Crystal, System, Theory, Remark, "Ideal coercive field from the steepest point of the switching energy profile, forward [MV/cm]", "Intrinsic switching field from the maximum slope of the energy path, backward [MV/cm]"
"polar orthorhombic (Pca2_1) HfO2, Sr on 3.12% of cation sites, compensating O vacancies on 1.56% of O sites, uncompensated O vacancies on 1.56% of O sites", "zero stress, single Hf31SrO62 SQS, homogeneous polarization switching via the tetragonal phase", DFT (r2SCAN), the same calculation in r2SCAN+rVV10 missed its lab check; the tetragonal structure is distorted; real films switch at far lower fields, 16.3, 11.9
polar orthorhombic (Pca21) Hf0.5Zr0.5O2 with Er on 6.25% of the cation sites and compensating vacancies on 1.56% of the O sites, "+2% biaxially strained (111) film, disorder represented by a single Hf15Zr15Er2O63 SQS, concerted polarization flip, polar and spacer layers exchanging roles", DFT (LDA), the same calculation in r2SCAN+rVV10 missed its lab check; real films switch at far lower fields, 7.3, 5.4
non-centrosymmetric orthorhombic Pca21 HfO2 co-substituted with N on 1.56% of the anion positions and H on 1.56% of the anion positions, "unclamped Hf32O62NH supercell, homogeneous polarization inversion that interconverts the polar and nonpolar layers", r2SCAN+rVV10, this method missed its lab check; another path to the same state is lower; real films switch at far lower fields, 18.1, 15.9
Pca21 ZrO2 with Se replacing 6.25% of the anions, "mechanically free Zr32O60Se4 cell, single-domain switching by way of Pbcm, oxygen traversing the cation layers", r2SCAN+rVV10, this method missed its lab check; real films switch at far lower fields, 11.1, 11.1
polar orthorhombic (Pca21) ZrO2 with Ho on 6.25% of the cation sites and compensating vacancies on 1.56% of the O sites, "at zero stress, one Zr30Ho2O63 SQS realization, spatially uniform switching, roles of polar and spacer layers exchanged", DFT-PBEsol, the same calculation in r2SCAN+rVV10 missed its lab check; real films switch at far lower fields, 7.7, 5.6
polar orthorhombic (Pca21) Hf0.5Zr0.5O2 with Ce on 12.5% of the cation sites, "(001) film at -2% biaxial strain, one quasi-random Hf14Zr14Ce4O64 cell, uniform polarization reversal through the tetragonal structure", DFT (r2SCAN), the same calculation in r2SCAN+rVV10 missed its lab check; real films switch at far lower fields, 10.6, 9.6
polar orthorhombic (Pca21) Hf0.5Zr0.5O2 with Zn on 3.12% of the cation sites and compensating vacancies on 1.56% of the O sites, "Zr16Hf15ZnO63 SQS (one configuration), (111) film strained biaxially by -2%, collective polarization reversal, o-t-o path", DFT-PBEsol, the same calculation in r2SCAN+rVV10 missed its lab check; the tetragonal structure is distorted; real films switch at far lower fields, 12.7, 8.2
polar orthorhombic (Pca21) HfO2 with Sc on 6.25% of the cation sites and compensating vacancies on 1.56% of the O sites, "Hf30Sc2O63 SQS (one configuration), (001) film strained biaxially by -2%, collective polarization reversal, anions crossing the cation planes, Pbcm-mediated", DFT (LDA), the same calculation in r2SCAN+rVV10 missed its lab check; real films switch at far lower fields, 22.5, 23.7
ZrO2 (Pca2₁) doped with Ce at 12.5% of the cation sublattice, "-2% biaxially strained (111) film, disorder represented by a single Zr28Ce4O64 SQS, concerted polarization flip, polar and spacer layers exchanging roles", DFT (r2SCAN), the same calculation in r2SCAN+rVV10 missed its lab check; real films switch at far lower fields, 4.1, 3.9
wurtzite AlN co-doped with Li (4.17% of cation sites) and Si (8.33% of cation sites), "zero stress, single Al42Si4Li2N48 SQS, homogeneous polarization switching via the nonpolar h-BN-like phase", DFT-PBEsol, the same calculation in r2SCAN+rVV10 missed its lab check; real films switch at far lower fields, 27.5, 27.7
wurtzite GaN co-doped with Li (8.33% of cation sites) and Ta (8.33% of cation sites), "zero stress, single Ga40Li4Ta4N48 SQS, homogeneous polarization switching via the nonpolar h-BN-like phase", DFT-PBEsol, the same calculation in r2SCAN+rVV10 missed its lab check; real films switch at far lower fields, 25.1, 24.6
Pca2₁ HfO2 with Si on 6.25% and Sn on 6.25% of the cation sites, "zero stress, single Hf28Si2Sn2O64 SQS, homogeneous polarization switching via the tetragonal phase", r2SCAN+rVV10, this method missed its lab check; the polar phase is strongly distorted; the path passes a structure below both polar states; the tetragonal structure is distorted; real films switch at far lower fields, 14.8, 12.3